Simulation summary

compound  space group  case  theory  remark  result
diamond cubic silicon  Fd-3m, cubic  As_Si-Te_Si complex, in its lowest form at each charge  r²SCAN  the pair may not be bound  lowest diagonal component of the elastic dipole tensor in its principal axes, for charge state +2 and a Fermi level at the valence band edge (positive if it swells the crystal) 8.0 eV; middle of the three eigenvalues of the elastic dipole P, charge state q = +2, Fermi level pinned at the VBM, P > 0 for expansion 8.0 eV; largest principal elastic dipole component, q = +2, Fermi level referenced to and set at the VBM (positive sign for lattice dilation) 16.1 eV
Ta  Im-3m  Ag on Ta's site next to a vacancy of Ta, in the lowest form on its migration path  r²SCAN  the same calculation in PBEsol missed its lab check  algebraically smallest eigenvalue of Pij, the elastic dipole tensor (positive if the crystal expands) -12.1 eV; median of the three elastic dipole tensor eigenvalues (positive when the crystal tends to expand) -12.1 eV; largest principal value of the elastic dipole tensor (positive for lattice expansion) -10.9 eV
disilicon dinitride oxide  Cmc21, orthorhombic  F_O-N_O complex, in its lowest form at each charge  r²SCAN  not checked against measurements  algebraically smallest eigenvalue of Pij, the elastic dipole tensor, in the 0 charge state (positive if the crystal expands) 1.3 eV; middle principal value of the elastic dipole tensor Pij at q = 0 (positive = expands the crystal) 3.1 eV; elastic dipole tensor, max. principal value (q = 0, > 0 for expansion) 5.2 eV
alpha-quartz SiO2  P3221  C on O's site next to interstitial Cu, in its lowest form at each charge  r²SCAN  the supercell may bias an open shell's anisotropy; not checked against measurements  algebraically smallest eigenvalue of Pij, the elastic dipole tensor, in the 0 charge state (positive if the crystal expands) 2.6 eV; middle principal value of the elastic dipole tensor Pij at q = 0 (positive = expands the crystal) 4.9 eV; elastic dipole tensor, max. principal value (q = 0, > 0 for expansion) 10.3 eV
cubic yttrium oxide  Ia-3, cubic  Ca_Y-V_O complex, in its lowest form at each charge  DD-r²SCAN  not checked against measurements  lowest diagonal component of the elastic dipole tensor in its principal axes, for charge state +1 and a Fermi level at the valence band edge (positive if it swells the crystal) 1.9 eV; middle of the three eigenvalues of the elastic dipole P, charge state q = +1, Fermi level pinned at the VBM, P > 0 for expansion 3.1 eV; largest principal elastic dipole component, q = +1, Fermi level referenced to and set at the VBM (positive sign for lattice dilation) 5.1 eV
wurtzite aluminum nitride  P63mc, hexagonal  Ca_Al-O_N complex, in its lowest form at each charge  HSE06  not checked against measurements  algebraically smallest eigenvalue of Pij, the elastic dipole tensor, in the 0 charge state (positive if the crystal expands) 9.6 eV; middle principal value of the elastic dipole tensor Pij at q = 0 (positive = expands the crystal) 14.0 eV; elastic dipole tensor, max. principal value (q = 0, > 0 for expansion) 18.0 eV
bixbyite indium oxide  Ia-3, cubic  point defect Ga_In, in its lowest form at each charge  HSEsol  not checked against measurements  algebraically smallest eigenvalue of Pij, the elastic dipole tensor, in the 0 charge state (positive if the crystal expands) -10.0 eV; middle principal value of the elastic dipole tensor Pij at q = 0 (positive = expands the crystal) -10.0 eV; elastic dipole tensor, max. principal value (q = 0, > 0 for expansion) -7.9 eV
HZO  Pc, monoclinic  Si_Hf-W_Hf complex, an ordered alloy, in its lowest form at each charge  DD-r²SCAN  the supercell may bias an open shell's anisotropy; not checked against measurements  lowest diagonal component of the elastic dipole tensor in its principal axes, for charge state +1 and a Fermi level at the valence band edge (positive if it swells the crystal) -14.9 eV; middle of the three eigenvalues of the elastic dipole P, charge state q = +1, Fermi level pinned at the VBM, P > 0 for expansion -4.6 eV; largest principal elastic dipole component, q = +1, Fermi level referenced to and set at the VBM (positive sign for lattice dilation) 6.6 eV
ferroelectric orthorhombic hafnium oxide  -  N_O-Ta_Hf complex, in its lowest form at each charge  r²SCAN  not checked against measurements  algebraically smallest eigenvalue of Pij, the elastic dipole tensor, in the 0 charge state (positive if the crystal expands) -3.6 eV; middle principal value of the elastic dipole tensor Pij at q = 0 (positive = expands the crystal) -1.8 eV; elastic dipole tensor, max. principal value (q = 0, > 0 for expansion) -0.6 eV
ZrSiO4  I41/amd  Y on Zr's site next to Y on Zr's site, in its lowest form at each charge  DD-r²SCAN  the supercell may bias an open shell's anisotropy; not checked against measurements  lowest diagonal component of the elastic dipole tensor in its principal axes, for charge state -1 and a Fermi level at the valence band edge (positive if it swells the crystal) 23.5 eV; middle of the three eigenvalues of the elastic dipole P, charge state q = -1, Fermi level pinned at the VBM, P > 0 for expansion 26.5 eV; largest principal elastic dipole component, q = -1, Fermi level referenced to and set at the VBM (positive sign for lattice dilation) 27.9 eV
zinc-blende ZnSe  F-43m, cubic  point defect P_Se, in its lowest form at each charge  r²SCAN  not checked against measurements  lowest diagonal component of the elastic dipole tensor in its principal axes, for charge state +1 and a Fermi level at the valence band edge (positive if it swells the crystal) 1.4 eV; middle of the three eigenvalues of the elastic dipole P, charge state q = +1, Fermi level pinned at the VBM, P > 0 for expansion 7.1 eV; largest principal elastic dipole component, q = +1, Fermi level referenced to and set at the VBM (positive sign for lattice dilation) 10.0 eV
zinc-blende gallium phosphide  -  As_P-V_P complex, in the lowest form on its migration path  r²SCAN  a rival form or path lies close; not checked against measurements  lowest diagonal component of the elastic dipole tensor in its principal axes, for charge state -1 and a Fermi level at the valence band edge (positive if it swells the crystal) -14.2 eV; middle of the three eigenvalues of the elastic dipole P, charge state q = -1, Fermi level pinned at the VBM, P > 0 for expansion -14.0 eV; largest principal elastic dipole component, q = -1, Fermi level referenced to and set at the VBM (positive sign for lattice dilation) 1.8 eV